Computed values

When ordered Ge0.5Si0.5O2 [#65] (at the lattice parameters of SnSiO4) is calculated with PW91, the calculated minimum direct band gap is 0.851 eV.

In the lab, Cu (Fm-3m) shows a shear modulus of 44 GPa (approximate value), a Young's modulus of 117 GPa (bulk material), a C11 of 170 GPa (fcc), a C12 of 121 GPa (fcc, single crystal, 298 K), a C44 of 75 GPa (cubic, single crystal, 298 K) and a Poisson's ratio of 0.343 (rolled). When Cu [Fm-3m] is calculated with GFN1-xTB (tight binding), the Voigt–Reuss–Hill shear modulus is 20.18 GPa, the VRH-averaged elastic modulus E is 55.37 GPa, the elastic modulus C11 is 88.49 GPa, the elastic modulus C12 is 64.01 GPa, the elastic modulus C44 is 28.20 GPa and the Voigt-Reuss-Hill Poisson ratio ν_VRH is 0.372.